the reaction 4/3 RuOF4(g) + 4/3 SiH4(g) → Ru(s) + 1/3 RuO4(g) + 4/3 SiF4(g) + 8/3 H2(g) was studied in RPBE//rev-vdW-DF2 (remark: this method missed its lab check, putting depositions too far uphill), where its reaction energy from total electronic energies equals -10.30 eV, its free energy of reaction, ΔGr, at 200 °C and a partial pressure of 1 bar for each gas equals -11.06 eV, its free energy of reaction, ΔGr, at 300 °C and a partial pressure of 1 bar for each gas equals -11.20 eV and its free energy of reaction, ΔGr, at 400 °C and a partial pressure of 1 bar for each gas equals -11.35 eV.
Within optB88-vdW//rev-vdW-DF2, the reaction Mo(CH2CHCH2)4(g) + 2 CH3CH2OH(g) → Mo(s) + 4 CH3CHCH2(g) + 2 CH3CHO(g) (remark: this method missed its lab check, putting depositions too far uphill) is found to have a reaction energy from total electronic energies of -0.35 eV, a free energy of reaction, ΔGr, at 200 °C and a partial pressure of 1 bar for each gas of -3.63 eV, a free energy of reaction, ΔGr, at 300 °C and a partial pressure of 1 bar for each gas of -4.25 eV and a free energy of reaction, ΔGr, at 400 °C and a partial pressure of 1 bar for each gas of -4.86 eV.
the reaction 1/2 [IrCl3]2(g) + 3/14 Si3H8(g) → Ir(s) + 9/14 SiHCl3(g) + 15/14 HCl(g) was studied in rev-vdW-DF2 (remark: this method missed its lab check, putting depositions too far uphill), where its reaction energy from total electronic energies equals -3.50 eV, its free energy of reaction, ΔGr, at 200 °C and a partial pressure of 1 bar for each gas equals -4.07 eV, its free energy of reaction, ΔGr, at 300 °C and a partial pressure of 1 bar for each gas equals -4.19 eV and its free energy of reaction, ΔGr, at 400 °C and a partial pressure of 1 bar for each gas equals -4.30 eV.
the overall reaction RhH(PF3)4 (g) + 2 H2O2 (g) → Rh (s) + 4 POF3 (g) + 5/2 H2 (g) was studied in rev-vdW-DF2 (remark: this method missed its lab check, putting depositions too far uphill), where its reaction energy from total electronic energies equals -6.37 eV, its free energy of reaction, ΔGr, at 200 °C and a partial pressure of 1 bar for each gas equals -8.72 eV, its free energy of reaction, ΔGr, at 300 °C and a partial pressure of 1 bar for each gas equals -9.11 eV and its free energy of reaction, ΔGr, at 400 °C and a partial pressure of 1 bar for each gas equals -9.50 eV.